{"formula": "ion-pair production in the gas phase (e + RuOBr₃ → RuOBr₂⁺ + Br⁻ + e)", "xc": "B2GP-PLYP-D3(BJ)//ωB97X-D3(BJ)", "remark": "not checked against measurements; spin-contaminated", "thermochemical threshold energy at 0 K [eV]": 8.18}
{"formula": "amorphous Al₂O₃ with 7.2 OH/nm²", "case": "inhibitor layer of trimethoxy(phenyl)silane (bound by SiPh(OMe)3 + H* → SiC8H11O2* + CH4O), 1.11 nm² surface unit cell", "xc": "optB88-vdW//r2SCAN+rVV10", "remark": "r2SCAN+rVV10 missed its lab check on layers' densities and losses; one patch of a glass that a learned potential made; sensitive to the site; the slab has a lower form", "reaction energy per added molecule (from 0 to 0.9 per nm²) [eV]": -1.32, "reaction energy per added molecule (from 0.9 to 1.8 per nm²) [eV]": -1.18}